Simulation summary

1. InGaZnO₄ in a low-density amorphous state at 5.53 g/cm³, O atom (bonded to 1 Ga and 2 Zn at 1.83 to 1.90 Å), sample 4, generated by quenching, no defect introduced: LAK on r2SCAN geometries (remark: such values missed their lab check; a learned potential made the glass) quadrupole coupling C_Q of ¹⁷O 5.00 MHz